Simulation summary

| compound | system | functional | remark | result |
|---|---|---|---|---|
| CHCHO adsorbate on Ru(10-15) | - | rev-vdW-DF2 | this method missed its lab check | ΔE_f (vs. CH4(g), H2O(g), H2(g)) 1.50 eV |
| H atom adsorbed on Rh(111) at a NH precoverage of 7.9 nm⁻² | surface cell area 1.01 nm² | RPBE//rev-vdW-DF2 | the same calculation in rev-vdW-DF2 missed its lab check on clean surfaces | ΔE_form, H2(g) reference 0.18 eV; change in adsorption energy relative to the clean surface (positive = weaker binding) 0.56 eV |
| a-In-Ga-Zn-O (In:Ga:Zn = 1:1:4) containing an H_i defect | averaged across sites, E_F at the CBM, relative to half the H2 energy | HISS | a learned potential made the glass; not checked against measurements | ΔE_f (charge +1) -0.30 eV; formation energy E_f of the -1 charge state (-1 state restricted to the hydride) 0.59 eV |
| CH3CH adsorbate on Mo(321) | - | RPBE//rev-vdW-DF2 | the same calculation in rev-vdW-DF2 missed its lab check | energy of formation from CH4(g) and H2(g) 1.72 eV |
| fluorine interstitial defect in a-In-Ga-O, In/Ga = 1/5 | fluoride site in the -1 state, F–cation distances 1.95 Å (Ga) and 2.16 Å (In), E_F at the CB edge, ref. ½F2 | DD-PBE0 | a learned potential made the glass; not checked against measurements; one site in one model | ΔE_f (charge -1) -4.31 eV |
| interstitial F in amorphous Ga2O3 | at a site where it rests at charge -1 as a fluoride ion, with F bonded to Ga at 1.86 Å, Ga at 2.23 Å, Fermi level at the conduction band minimum, against ½F2 | DD-PBE0 | a learned potential made the glass; not checked against measurements; one site in one model | ΔE_f (charge -1) -4.01 eV |
| O vacancy near the interface of monoclinic ZrO2(001) on amorphous SiO2 | 0.6 Å into the amorphous SiO2 from interface 1, at a site bonded to 1 Si + 1 Zr, Fermi level at the VBM of monoclinic ZrO2, against O2 molecules | r2SCAN | one site in one model; not checked against measurements | ΔE_f, charge state +2 -1.52 eV; ΔE_f, charge state +1 2.20 eV; ΔE_f, charge state 0 5.38 eV; ΔE_f, charge state -1 9.64 eV |
| a-In-Ga-Zn-O (In:Ga:Zn = 3:1:1) containing an F_i defect | fluoride bridging three In atoms when the charge is -1, In–F bonds 2.15 Å, 2.27 Å and 2.38 Å long, E_F at the conduction band bottom, F chemical potential taken from ½F2 | r2SCAN | a learned potential made the glass; not checked against measurements; one site in one model; includes a lasting rearrangement of the glass | ΔE_f (charge -1) -2.64 eV |
| oxygen interstitial defect in a-In-Zn-O, In/Zn = 1/3 | at a site where it rests at charge 0 as a peroxide ion, with O bonded to Zn at 1.94 Å, In at 2.17 Å, and O bonded to Zn at 1.98 Å, In at 2.24 Å, In at 2.63 Å, Fermi level at the conduction band minimum, against ½O2 | HISS | a learned potential made the glass; not checked against measurements, and a related check on crystals missed; one site in one model | ΔE_f (charge 0) 0.80 eV |
| O at an interstitial site in low-density amorphous InGaZnO4, ρ = 4.75 g cm⁻³ | at a site where it rests at charge 0 as a peroxide ion, with O bonded to Ga at 1.89 Å, In at 2.15 Å, and O bonded to Zn at 2.05 Å, In at 2.22 Å, Fermi level at the conduction band minimum, against ½O2 | DD-PBE0 | a learned potential made the glass; not checked against measurements, and a related check on crystals missed; one site in one model; includes a lasting rearrangement of the glass | ΔE_f (charge 0) 1.03 eV; ΔE_f (charge -2) -2.66 eV |
| atomic Al adsorbed on Al/Ni-terminated NiAl(110) precovered with 3.2 I per nm² | surface cell area 0.94 nm² | rev-vdW-DF2 | this method missed its lab check on clean surfaces | E_form relative to bulk Al 0.11 eV; change in adsorption energy relative to the clean surface (positive = weaker binding) -0.07 eV |
| AlH(acac) adsorbed on Al-terminated RuAl(100) | acac: acetylacetonate | rev-vdW-DF2 | this method missed its lab check | formation energy ΔE_f with respect to solid aluminum and gaseous CH4, H2O and H2 1.76 eV |